Calculated properties

Cs2HfS3 (Cmcm) (temperature: 100) was studied in r2SCAN+rVV10, where its largest principal value of the r2SCAN BTE lattice thermal conductivity tensor at 100 K equals 2.74 W/(m K), its r2SCAN-BTE orientationally averaged lattice thermal conductivity at 100 K in the isotopically pure limit equals 1.87 W/(m K), its relative weight of four-phonon processes in the scattering of heat-conducting phonons at 100 K (r2SCAN Boltzmann transport) equals 8.3 %, its Λ_50 at 100 K (phonon BTE, r2SCAN) equals 21.5 nm, its BTE-calculated LTC along the a axis at 100 K using r2SCAN equals 1.28 W/(m K) and its b-axis lattice thermal conductivity at 100 K from the Boltzmann transport equation with r2SCAN equals 1.52 W/(m K).
MgGeAs2 (I-42d) (temperature: 100) was studied in DFT (r2SCAN), where its largest principal value of the r2SCAN BTE lattice thermal conductivity tensor at 100 K equals 69.73 W/(m K), its r2SCAN-BTE orientationally averaged lattice thermal conductivity at 100 K in the isotopically pure limit equals 70.30 W/(m K), its relative weight of four-phonon processes in the scattering of heat-conducting phonons at 100 K (r2SCAN Boltzmann transport) equals 2.1 %, its Λ_50 at 100 K (phonon BTE, r2SCAN) equals 924.6 nm, its BTE-calculated LTC along the a axis at 100 K using r2SCAN equals 61.87 W/(m K) and its b-axis lattice thermal conductivity at 100 K from the Boltzmann transport equation with r2SCAN equals 61.87 W/(m K).